When the reaction H2O2* → 2 OH* on Mo(110) is calculated with r2SCAN+rVV10//rev-vdW-DF2 (remark: the same calculation in rev-vdW-DF2 missed its lab check; no saddle, as the path falls straight to the products; a reactant or product has no intact minimum), the E_max(proposed path) − E(gas-phase reactant) is -0.89 eV.

When the aqueous cleavage of the Si-As bond of SiF3-AsH2 (a cluster model of arsenic-doped silicon) by F⁻ (1 M etchant, 3 more waters treated explicitly, associative channel) is calculated with ωB97M-V/C-PCM//B3LYP-D4 (remark: this method missed its lab check), the Gibbs energy of activation at 25 °C taken as the largest increase from the reactants or any preceding minimum is 56.5 kJ/mol and the log₁₀(k_TST/s⁻¹) per bond (25 °C, [etchant] = 1 M) is 2.9.

We ran harmonic transition-state theory on optB88-vdW//rev-vdW-DF2 on the reaction MoF6* + SiCl3* → MoF5* + SiCl3F* on Si-terminated Mo5Si3(110) (remark: the same calculation in rev-vdW-DF2 missed its lab check on barriers; further bonds break past the saddle) and found that its log10(kf/s⁻¹) at 200 °C, per site at unit coverages is -3.1, its log10(kf/s⁻¹) at 300 °C, per site at unit coverages is -0.3, its log10(kf/s⁻¹) at 400 °C, per site at unit coverages is 1.7 and its log10 of the reverse rate constant in s⁻¹ at 300 °C, per site at unit coverages is -5.6.

When Hf on Si's site next to interstitial Cu in α-quartz SiO2 (P3221) (charge 0, spin 1/2, about C1 symmetry, nucleus: O with 2 Si at 1.63 to 1.64 Å and 1 Cu at 2.17 Å, 2.17 Å from the atom with the most spin) is calculated with DFT-HSE06 (remark: this charge is never the stable one), the oxygen-17 hyperfine interaction tensor eigenvalue closest to zero is -23.3 MHz, the ¹⁷O HFC principal value Aii (second largest in magnitude) is -23.4 MHz, the ¹⁷O HFC principal value Aii (greatest in magnitude) is -29.6 MHz and the core correction A1c to the ¹⁷O Fermi-contact hyperfine coupling is 1.05 MHz.

When Al(Me-amd)I2 adsorbed on Al/Cu-terminated η2-CuAl(001) (axes b < c < a) (Me-amd: N,N'-dimethylacetamidinate) is calculated with rev-vdW-DF2, the change in zero-point energy upon adsorption is 0.01 eV, the sum of net atomic Bader charges over the adsorbate is -1.72 e, the change in work function due to adsorption of one adsorbate per 1.23 nm² is -0.10 eV and the upper end of the adsorbate's harmonic vibrational spectrum is 3015 cm⁻¹.

When Pt_Zn in wurtzite ZnO (neutral, 2 unpaired electrons, off-centre Pt, 1×10²⁰ cm⁻³ defects, direction-averaged) is calculated with HSE06 (partly with r2SCAN force constants) + T-matrix and Boltzmann transport (remark: the same calculation in r2SCAN missed its lab check; leaves out scattering by the defect's spin or reorientation), the thermal conductivity (lattice part, 200 K) is 31.6 W/m-K, the thermal conductivity (lattice part, 400 K) is 19.2 W/m-K and the thermal conductivity (lattice part, 600 K) is 13.6 W/m-K.

When the reaction 1/2 Cl2(g) → Cl(surface) on initially bare Ta(110), after adsorbing 3.3 Cl per nm² (0.92 nm² cell) is calculated with r2SCAN+rVV10 (remark: this method missed its lab check), the ΔEr averaged over coverage from 0 to this value is -3.80 eV and the mean energy of reaction for raising the coverage from 1.1 per nm² to this value is -3.84 eV.

We ran LC-ωPBE-D3(BJ)/SMD//B3LYP-D4 on Ga–N bond cleavage in GaCl2(H2O)-NH2 (a cluster model of GaN) by H3PO4 in aqueous solution (microsolvated by 3 extra waters, 1 mol/L etchant, metal binds the entering ligand first) (remark: this method missed its lab check; the metal has fewer neighbors than in many solids, so may react far more easily than its film; the metal may hold too few waters; ωB97M-V's barriers on metals are below measured ones) and found that its Gibbs energy of activation at 25 °C taken as the largest increase from the reactants or any preceding minimum is 43.4 kJ/mol and its log₁₀(k_TST/s⁻¹) per bond (25 °C, [etchant] = 1 M) is 5.2.

When the reactant complex (RC) of the protolysis BBr2NH2(g) + NH3(g) → BBr(NH2)2(g) + HBr(g) (spin multiplicity 1) is calculated with PBE0-D3(BJ)//ωB97X-D3(BJ) (remark: not checked against measurements), the ΔH(298 K) relative to separated reactants is -49.0 kJ/mol.

When the reaction HCl(g) → HCl(surface, split or whole) on (10-10) face of β-Si3N4 (4.5 NH2 + 4.5 NH per nm²) after adsorption of 0.8 HCl per nm² (A = 1.32 nm² per surface cell) is calculated with RPBE//r2SCAN+rVV10 (remark: not checked against measurements), the ΔEr averaged over coverage from 0 to this value is -1.00 eV.

We ran DFT-HSE06 on O on N's site next to a vacancy of B in BN (F-43m) (charge 0, spin 1, about C3v symmetry, nucleus: N with 4 B at 1.56 to 1.58 Å, 2.46 Å from the atom with the most spin, mean of 3 alike) and found that its smallest-magnitude principal value of the ¹⁴N hyperfine tensor is 1.79 MHz, its intermediate-magnitude principal value of the ¹⁴N hyperfine tensor is 1.82 MHz, its largest-magnitude principal value of the ¹⁴N hyperfine tensor is 4.93 MHz and its part of the ¹⁴N hyperfine constant a_iso due to core-electron spin polarization is -0.93 MHz.

When Fe on Zr's site in free-standing monolayer 1T-ZrSe2 is calculated with dielectric-dependent range-separated hybrid r2SCAN (remark: a shallow level, mostly set by the cell's size; depends on the cell's size; such values missed their lab check), the (0/-) level relative to the valence band maximum is 0.51 eV, the (0/-) level's depth below the conduction band minimum is 1.31 eV and the ε(0/-1) vs. vacuum is -5.99 eV.

We ran optB86b-vdW on r2SCAN geometries on solute Zr atoms in hexagonal MoP (P-6m2, no. 187) (element-rich limits at μi = μi(pure element) or where a vacancy formation energy reaches zero, other compounds neglected) (remark: the same calculation in r2SCAN missed its lab check; this route is in doubt) and found that its activation energy for Mo-vacancy-mediated diffusion at equilibrium under Mo-rich conditions, referenced to the most stable site is 6.18 eV and its P-rich equilibrium activation enthalpy of diffusion via V_Mo, with its most stable site as the zero of energy is 4.81 eV.

When the etch step (*Ge)2(*GeH)Ge(NH2) + HF(g) → (*Ge)2GeF(NH2) + *GeH2 (HF breaking the Ge-Ge dimer bond) on (2×1)-reconstructed Ge(100) surface with each dimer atom capped by a single H (1.28 nm² slab model) is calculated with RPBE//r2SCAN+rVV10 (remark: r2SCAN+rVV10 missed its lab check on barriers; a higher saddle may lie on the way), the forward barrier from the adsorbed state is 1.48 eV, the saddle-point energy relative to the separated-reactant asymptote is 1.07 eV and the reverse barrier height is 1.13 eV.

We ran r2SCAN+rVV10 on the reaction Si-H* + SiH3(NiPr2) → Si-NiPr2* + SiH4 (ligand's swap with surface hydrogen) on H/Si(100)-(2×1) with one H at each end of every dimer (lateral cell size 1.18 nm²) and found that its d_Si–N (newly formed bond, final state) is 1.77 angstrom.

We ran BEEF-vdW on rev-vdW-DF2 geometries on an ordered monolayer of the alkyne C8H6 (R-C≡CH → RCC* + ½ H2, R = phenyl) on bare (111)-oriented iridium surface (surface density 5.24 molecules per nm², 2 in each cell) (remark: this kind of calculation missed its lab check; such changes were mostly too negative) and found that its Φ_coated − Φ_uncoated is -2.40 eV.

When an O atom (bonded to 4 Zn; 2.93 Å from the defect) at an O vacancy holding two H (charge 0; as two H on metals; the missing O was bonded to 2 In and 2 Zn; nearest metals Zn at 1.9 Å, In at 2.2 Å, In at 2.5 Å, Zn at 2.7 Å and Zn at 3.6 Å) in a-InZnO (In:Zn = 1:5) is calculated with DFT-r2SCAN (remark: such values missed their lab check; a learned potential made the glass), the C_Q(¹⁷O) is -1.71 MHz and the EFG asymmetry parameter η is 0.21.

We ran HSE06 on r2SCAN geometries on an O atom (bonded to 1 In, 1 Ga and 2 Zn; 3.50 Å from the defect) at an O vacancy holding one H (charge +1; as H on metal; the missing O was bonded to 2 In, 1 Ga and 1 Zn; nearest metals In at 2.0 Å, Zn at 2.1 Å, In at 2.4 Å, Ga at 3.0 Å and Ga at 3.3 Å) in amorphous 1:3:2 indium-gallium-zinc oxide (remark: such values missed their lab check; a learned potential made the glass) and found that its C_Q(¹⁷O) is -2.70 MHz.

When interstitial Mn (Mn_i) diffusion in hexagonal Ti3SiC2 (P6_3/mmc, no. 194) is calculated with RPBE on r2SCAN geometries, the magnetic moment of Mn at the transition state is 2.67 Bohr magnetons.

When a Cl atom (in ClH2Si; bonded to Si, and to Pt of the surface) of the adsorbed product of the step SiH2Cl2 → SiH2Cl* + Cl* on bare (111)-oriented platinum surface (θ = 0.94 nm⁻²) is calculated with r2SCAN+rVV10 (remark: the program warned about the relaxation's electronic state; the product may have lower forms), the d_Cl-Si is 2.15 angstrom, the Cl(adsorbate)-Pt(surface) bond distance is 2.60 angstrom and the height above the topmost non-hydrogen atom of the adsorbate-free surface is 2.6 angstrom.

When interstitial N in 3C-SiC (F-43m) (charge +1, 2 unpaired electrons, no free-carrier scattering) is calculated with r2SCAN + T-matrix and Boltzmann transport (remark: this method missed its lab check on dopants that give free carriers; the defect's scattering is probably a little low; leaves out scattering by the defect's spin or reorientation; may not be converged in the phonon mesh), the lattice thermal conductivity κL (300 K, 1e17 defects/cm³) is 504 W/m-K, the κ_lat(300 K) at a defect concentration of 1×10¹⁸ cm⁻³ is 496 W/m-K, the κph (T = 300 K, n_def = 1 × 10¹⁹ cm⁻³) is 439 W/m-K, the phononic thermal conductivity at 300 K with 1 × 10²⁰ defects per cubic centimeter is 275 W/m-K and the lattice thermal conductivity κL (300 K, 1e21 defects/cm³) is 129 W/m-K.

When the recoil ejection of AlCl(OH2) from the surface of reconstructed OH-terminated amorphous Al2O3 surface with 3.6 HCl/nm² added (outward-normal kick to AlCl(OH2) (3× Al-O surface bonds, Al at −1.47 Å relative to the highest atom), 1.11 nm² cell area, 0 K, one trajectory, 10.38 eV recoil, fragment comprising the kicked atoms and ligands that remained bound to them, less any that dissociated) is calculated with r2SCAN molecular dynamics (remark: may be off, as the trajectory didn't conserve energy well; a learned potential made the glass), the elevation gain of the departing fragment at 10.3 fs is 0.50 angstrom, the elevation gain of the departing fragment at 22.3 fs is 1.03 angstrom, the elevation gain of the departing fragment at 35.8 fs is 1.54 angstrom, the elevation gain of the departing fragment at 52.3 fs is 2.03 angstrom, the elevation gain of the departing fragment at 71.8 fs is 2.51 angstrom and the elevation gain of the departing fragment at 100.3 fs is 3.01 angstrom.

We ran ωB97M-V//ωB97X-D3(BJ) on the gas-phase protolysis Ir(hfac)(CO)2 + N2H4 → Ir(NH2NH)(CO)2 + Hhfac (Hhfac: hexafluoroacetylacetone (enol), hfac: hexafluoroacetylacetonate) and found that its Eckart tunnelling correction κ for the highest-energy TS at 100 °C is 1, its Eckart tunnelling correction κ for the highest-energy TS at 200 °C is 1, its Eckart tunnelling correction κ for the highest-energy TS at 300 °C is 1 and its Eckart tunnelling correction κ for the highest-energy TS at 400 °C is 1.

We ran RPBE ΔSCF on r2SCAN+rVV10 geometries on a C atom (bonded to 3 H and C; one of 3 alike) of intact adsorbed GaEt3 on uncovered, distorted (100) face of TaN in its cubic phase (θ = 0.65 nm⁻²) (remark: its lab check passed, but had no case like this; the thin slab distorts; the surface is metastable, as it has a lower form; the slab is probably too thin, so it may be 0.4 eV off) and found that its C 1s core-level binding energy (CLBE, Fermi-level reference, aligned to one measured peak) is 285.44 eV.